First-principles data

Q: What does LDA give for CaBe₂Ge₂(100) (P4/nmm, tetragonal) (8.1 Å thick film)?
A: The workfunction is 3.97 eV.

Task: estimate the PBE result for Nb₂AsP(010) (Imm2, orthorhombic) (6.8 Å thick film).
Answer: workfunction 4.58 eV

Task: estimate the PBEsol result for FeB-type TiSi(001) (5.0 Å thick film).
Answer: workfunction 4.37 eV

Q: What does LDA give for a (010) film of CoCuSi2 (about 12 Å thick (on the ordered crystal's own axes), with Li for the outermost Cu)?
A: The workfunction is 2.74 eV.

Task: estimate the PBE+D3(BJ) result for a nanosheet of HfTaPtSe₆ (Cm, monoclinic) (2-layer) (remark: doubtful).
Answer: workfunction 4.59 eV

Q: What does PBEsol give for CaGa(100) (Cmcm, orthorhombic) (7.9 Å thick film)?
A: The workfunction is 3.06 eV.

Q: What does PBE give for NiIn₄(110) (Ccce, orthorhombic) (5.6 Å thick film)?
A: The workfunction is 4.01 eV.

Q: What does r2SCAN give for NiCuZn₂(110) (Pmmm, orthorhombic) (4.2 Å thick film)?
A: The workfunction is 4.64 eV.

Q: What does vdW-DF-cx give for a nanosheet of GeC (Imm2, orthorhombic) (1 monolayer) (remark: doubtful)?
A: The workfunction is 5.04 eV.

Task: estimate the PBEsol result for the (10-11) surface of Ca2P (R-3m) (7.1 Å film).
Answer: workfunction 2.79 eV

Q: What does LDA give for TiP-type ZrAs(11-20) (P6₃/mmc, hexagonal) (5.7 Å thick film)?
A: The workfunction is 4.29 eV.

Task: estimate the r2SCAN result for the (0001) surface of Ni9Al2Ge (P-3m1) (18.3 Å film) (remark: doubtful).
Answer: workfunction 4.87 eV

Task: estimate the PBEsol result for TiPdGe(10-10) (P-62m, hexagonal) (18.9 Å thick film).
Answer: workfunction 4.41 eV

Task: estimate the PBE result for B1 ZrN(110) (8.1 Å thick film).
Answer: workfunction 2.90 eV
Experiment gives ZrN (Fm-3m) a work function of 3.9 eV.

Task: estimate the PBEsol result for the (110) surface of Pt2CdZn (P4/mmm) (8.2 Å film).
Answer: workfunction 4.65 eV

Task: estimate the LDA result for NiAg₂Al₃(110) (P4/mmm, tetragonal) (8.4 Å thick film).
Answer: workfunction 4.63 eV

Task: estimate the r2SCAN result for YB₁₂(001) (Fm-3m, cubic) (7.5 Å thick film).
Answer: workfunction 5.30 eV
In the lab, YB12 (Fm-3m) shows a work function of 4.59 eV (298 K).

Q: What does PBE give for HfTiN(100) (Pmn2₁, orthorhombic) (7.8 Å thick film)?
A: The workfunction is 3.28 eV.

Q: What does PBEsol give for O3-KCrS₂(11-20) (3.6 Å thick film)?
A: The workfunction is 3.28 eV.

Task: estimate the rev-vdW-DF2 result for Sb substituting for Se (next to 2 Ti and 1 Zr) in a sheet of ZrTiSe4 (1 in 24).
Answer: workfunction 5.49 eV

Task: estimate the LDA result for a nanosheet of ZnSiCS (R3m, rhombohedral) (1 monolayer) (remark: doubtful).
Answer: workfunction 4.35 eV

Q: What does PBE+D3(BJ) give for a nanosheet of HfTiSe₂Te₂ (P2/m, monoclinic) (1 monolayer)?
A: The workfunction is 4.95 eV.

Task: estimate the r2SCAN result for the (11-20) surface of NiTeSe (P3m1) (9.3 Å film).
Answer: workfunction 4.88 eV

Q: What does r2SCAN give for TaRu₃(111) (Pm-3m, cubic) (8.9 Å thick film)?
A: The workfunction is 4.72 eV.

Task: estimate the PBEsol result for MnP-type WP(001) (6.2 Å thick film).
Answer: workfunction 4.92 eV

Q: What does vdW-DF-C09 give for Au₂In₃Sn(10-11) (R-3m, rhombohedral) (12.0 Å thick film)?
A: The workfunction is 4.07 eV.

Task: estimate the PBEsol result for rocksalt HfN(001) (Fm-3m, cubic) (6.8 Å thick film).
Answer: workfunction 2.30 eV
Experimentally, HfN (Fm-3m) has a work function of 3.7 eV.

Q: What does PBE give for NiCu₂(111) (Fm-3m, cubic) (19.0 Å thick film)?
A: The workfunction is 4.98 eV.

Q: What does PBE give for TiGeSi(110) (F222, orthorhombic) (4.3 Å thick film) (remark: doubtful)?
A: The workfunction is 3.89 eV.

Task: estimate the PBE result for the (001) surface of CuS (Cmcm) (21.1 Å film).
Answer: workfunction 3.04 eV

Q: What does HSE03 give for a sheet of C (remark: doubtful)?
A: The workfunction is 4.29 eV.

Q: What does PBE give for Ni₃Sn₂Sb₂(001) (C2/m, monoclinic) (15.5 Å thick film)?
A: The workfunction is 4.16 eV.